Formula  Symmetry  Case  Method  Remark  Result
lone tantalum adatom on suspended monolayer 1H-WSe2 with one W vacancy and its entire first Se coordination shell of six atoms also vacant  -  in its adsorbed configuration  r2SCAN+rVV10  this method missed its lab check  distance from the sheet's mid-plane 0.56 Å
Si-O bond breaking by HCl(aq) in SiO2 modeled as a Si(OH)F2-OSiH3 cluster  -  3 more waters included explicitly, 1 mol dm⁻³ etchant with its components already associated, proceeds associatively  LC-ωPBE-D3(BJ)/SMD//B3LYP-D4  this method missed its lab check  Gibbs energy of activation at 25 °C taken as the largest increase from the reactants or any preceding minimum 84.9 kJ mol⁻¹; decadic logarithm of the Eyring–Polanyi rate per bond in s⁻¹ at 25 °C with the pre-formed etchant complex at 1 mol dm⁻³ -2.1
zinc-blende SiC  -  nitrogen interstitial, 3C polytype, charge +2, spin 1/2, about C2v symmetry, nucleus: C with 4 Si at 1.83 to 1.90 Å, 2.72 Å from the atom with the most spin, mean of 4 alike  HSE06  -  ¹³C isotropic hyperfine parameter a_iso 7.66 MHz; axial component b of the carbon-13 hyperfine tensor (A∥ = a + 2b) 2.29 MHz; spin density integrated over the atom's Voronoi cell 0.018 electrons; s-orbital spin population in the atom's PAW sphere 0.001 electrons; net p-electron spin within the atom's projector augmented-wave sphere 0.010 electrons
Hf2Si2O5N2 glass  -  reaction Si-N + NH3 → Si-NH2 + H-N of one molecule with one Si-N bond, site-averaged over 3 representative bonds  r2SCAN+rVV10  barely checked against measurements; a learned potential made the glass; probably about 0.2 eV too low, to judge by coupled cluster on molecules; the search is unsure in glasses with a metal; at some sites the attacked bond doesn't fully break; at some sites a higher saddle may lie on the way; at some sites it includes the molecule's move from another atom, where it may react more easily  activation barrier ΔE‡ referenced to the molecule's most stable precursor state at the bond 3.11 eV
Langmuir–Hinshelwood step Zn(C2H5)2F* + MoF4* → Mo(C2H5)F4* + Zn(C2H5)F* on Mo(110)  -  -  harmonic transition-state theory on rev-vdW-DF2  this method missed its lab check on barriers; the barrier may be far too high, as the path may not begin at the reactant's lowest pose; only an estimate, as no saddle converged  lg(k_rev/s⁻¹) at 300 °C, site-normalised, unit coverages 4.2
hexagonal La2O3  P-3m1, no. 164  germanium–vacancy complex (Ge_La–Vac_O), lowest formation energy configuration for each q  DD-r2SCAN  not checked against measurements  lowest principal elastic dipole moment at charge +1 and EF = Ev (positive sign: defect expands the lattice) -8.6 eV; middle of the three eigenvalues of the elastic dipole P, charge state q = +1, Fermi level pinned at the VBM, P > 0 for expansion -7.3 eV; elastic dipole tensor, max. principal value (q = +1, EF at VBM, > 0 for expansion) 4.7 eV
W  Im-3m, no. 229  compressed along the [110] axis, cell otherwise free to relax  r2SCAN  -  energy increase ΔE over the unstrained state at 11.2% compressive strain 267.8 meV atom⁻¹; energy increase ΔE over the unstrained state at 12% compressive strain 300.2 meV atom⁻¹; energy increase ΔE over the unstrained state at 12.5% compressive strain 321.7 meV atom⁻¹; energy increase ΔE over the unstrained state at 13% compressive strain 342.6 meV atom⁻¹; energy increase ΔE over the unstrained state at 14% compressive strain 380.4 meV atom⁻¹
reaction Rh(C2H4)2(Cp)* → Rh(cyclo[CCHCHCHCH])(C2H4)2* + H* on Rh(111) precovered with 10.2 O per nm²  -  surface cell area 1.57 nm²  rev-vdW-DF2  this method missed its lab check on clean surfaces' barriers; any barrier to entering the layer is left out  apparent activation energy relative to the gas-phase reactant -0.59 eV